compound & space group & system & functional & remark & result & experiment \\
\hline
Au$_4$CoRu$_4$ & I4/mmm, no. 139 & -3.6% (100) biaxial strain & DFT (PBEsol) & - & density of states N(E) averaged over approximately E$_F$ ± 0.2 eV 1.143 states/eV per atom; spin polarization near E$_F$ -22.71 %; largest on-site spin moment 1.848 μB; strain energy per atom 37.72 meV/atom; mean biaxial stress (tension positive) -10.57 GPa & - \\
FeMnS$_2$ & P$\bar{4}$m2, no. 115 & - & rev-vdW-DF2+SOC & doubtful: the run may have ended in a false, metastable or unconverged electronic or spin state & density of states N(E) averaged over approximately E$_F$ ± 0.2 eV 1.200 states/eV per atom; largest on-site spin moment 0.956 μB; magnitude of the largest atomic orbital magnetic moment 0.020 μB & - \\
Ru$_2$Mo$_3$V$_4$ & P$\bar{3}$m1, no. 164 & under 4 GPa & DFT (r2SCAN) & - & density of states N(E) averaged over approximately E$_F$ ± 0.2 eV 0.658 states/eV per atom & - \\
TiBaSe$_3$ & Pm$\bar{3}$m, no. 221 & - & DFT (r2SCAN) & - & density of states N(E) averaged over approximately E$_F$ ± 0.2 eV 0.297 states/eV per atom; arithmetic mean of the Voigt and Reuss shear moduli 29.78 GPa; Hill Young's modulus E$_H$ 77.66 GPa; C$_{11}$ 101.6 GPa; C$_{12}$ 48.28 GPa; C$_{44}$ 32.07 GPa & - \\
HgSb$_2$ & P$\bar{3}$m1, no. 164 & - & HSEsol & - & density of states N(E) averaged over approximately E$_F$ ± 0.2 eV 0.275 states/eV per atom; average band velocity magnitude at E$_F$ 8.961 10⁵ m/s & - \\
In$_2$Au$_4$Ca & I4/mmm, no. 139 & - & TASK & - & density of states N(E) averaged over approximately E$_F$ ± 0.2 eV 0.237 states/eV per atom & - \\
Co$_3$Fe & P$\bar{6}$m2, no. 187 & - & rVV10 & - & density of states N(E) averaged over approximately E$_F$ ± 0.2 eV 1.136 states/eV per atom; average band velocity magnitude at E$_F$ 2.483 10⁵ m/s; spin polarization near E$_F$ -49.63 %; largest on-site spin moment 2.311 μB & - \\
Bi$_2$SnMg & P4/mmm, no. 123 & - & LAK & doubtful & density of states N(E) averaged over approximately E$_F$ ± 0.2 eV 0.463 states/eV per atom; average band velocity magnitude at E$_F$ 8.198 10⁵ m/s & - \\
AlCa$_2$O$_4$ & I4/mmm, no. 139 & - & DFT (PBEsol) & - & density of states N(E) averaged over approximately E$_F$ ± 0.2 eV 0.910 states/eV per atom & - \\
InPd$_3$Mg$_4$ & P4/mmm, no. 123 & - & LDA (VWN) & - & density of states N(E) averaged over approximately E$_F$ ± 0.2 eV 0.336 states/eV per atom & - \\
AgMg$_2$O$_6$Br & R3, no. 146 & in the unit cell of Mg$_2$AgO$_6$I & EV93 & - & density of states N(E) averaged over approximately E$_F$ ± 0.2 eV 0.923 states/eV per atom & - \\
CeNiSi & I41md & - & DFT (PBEsol) & - & density of states N(E) averaged over approximately E$_F$ ± 0.2 eV 1.481 states/eV per atom; arithmetic mean of the Voigt and Reuss shear moduli 28.22 GPa; Hill Young's modulus E$_H$ 78.31 GPa; C$_{11}$ 137.6 GPa; C$_{12}$ 99.21 GPa; C$_{13}$ 101.4 GPa & - \\
ordered Ba$_{0.5}$Sr$_{0.5}$InP & P$\bar{3}$m1, no. 164 & in the unit cell of BaSrAg$_2$P$_2$ & DFT (LDA) & - & density of states N(E) averaged over approximately E$_F$ ± 0.2 eV 0.307 states/eV per atom & - \\
PbSiGe2 & Pmm2 & - & DFT (PBEsol) & - & density of states N(E) averaged over approximately E$_F$ ± 0.2 eV 0.125 states/eV per atom & - \\
CaPb$_2$NAs & P4/mmm, no. 123 & - & DFT (r2SCAN) & - & density of states N(E) averaged over approximately E$_F$ ± 0.2 eV 0.363 states/eV per atom & - \\
SnIn$_4$Au$_3$ & P4mm, no. 99 & - & optB88-vdW & - & density of states N(E) averaged over approximately E$_F$ ± 0.2 eV 0.349 states/eV per atom & - \\
Al$_3$NiPt$_2$Hf$_3$ & P$\bar{6}$2m, no. 189 & +1.6% strain applied along the [0001] axis & hybrid DFT (HSE06) & - & density of states N(E) averaged over approximately E$_F$ ± 0.2 eV 0.241 states/eV per atom & - \\
CrTi$_2$ & I4/mmm, no. 139 & -1.5% (001) biaxial strain & DFT (PBEsol) & - & density of states N(E) averaged over approximately E$_F$ ± 0.2 eV 1.735 states/eV per atom; average band velocity magnitude at E$_F$ 2.474 10⁵ m/s; strain energy per atom 5.155 meV/atom; mean biaxial stress (tension positive) -3.808 GPa & - \\
L10 NiFe & - & - & hybrid DFT (HSE06) & - & density of states N(E) averaged over approximately E$_F$ ± 0.2 eV 0.377 states/eV per atom; spin polarization near E$_F$ -49.34 %; largest on-site spin moment 3.043 μB & Fe0.5Ni0.5 (alloy, Fm-3m): ordered moment = 2.54 μB (single crystal, for Fe, 300 K, disordered, neutron scattering) \\
CuPt$_6$Cr & Fm$\bar{3}$m, no. 225 & under 2 GPa & MGGAC & - & density of states N(E) averaged over approximately E$_F$ ± 0.2 eV 1.082 states/eV per atom; spin polarization near E$_F$ 12.17 %; largest on-site spin moment 3.341 μB & - \\
InGa$_4$P$_2$Bi$_3$ & Imm2, no. 44 & - & v2-sregTM & - & density of states N(E) averaged over approximately E$_F$ ± 0.2 eV 0.090 states/eV per atom & - \\
BaLaTi2N5 & P4/mmm & +1% uniaxial strain along [001] & DFT (PBEsol) & - & density of states N(E) averaged over approximately E$_F$ ± 0.2 eV 0.602 states/eV per atom; strain energy per atom 0.602 meV/atom; uniaxial stress σ (positive in tension) 1.810 GPa & - \\
Zn$_3$Sn & Pm$\bar{3}$m, no. 221 & in the unit cell of SnNi$_3$ & DFT (r2SCAN) & - & density of states N(E) averaged over approximately E$_F$ ± 0.2 eV 0.213 states/eV per atom; average band velocity magnitude at E$_F$ 18.15 10⁵ m/s; arithmetic mean of the Voigt and Reuss shear moduli 68.80 GPa; Hill Young's modulus E$_H$ 191.4 GPa; C$_{11}$ 457.3 GPa; C$_{12}$ 212.1 GPa & - \\
Ga$_2$V$_6$C & I4/mmm, no. 139 & -1.5% (100) biaxial strain & BEEF-vdW & doubtful: the cells may differ in a second way, such as a distortion that only some of them made, so their differences needn't come from the stated change & density of states N(E) averaged over approximately E$_F$ ± 0.2 eV 0.725 states/eV per atom & - \\